{"compound": "Bi2SeS2 (0001)", "space_group": "#166", "method": "r2SCAN+rVV10", "ionization potential (IP) [eV]": 6.40}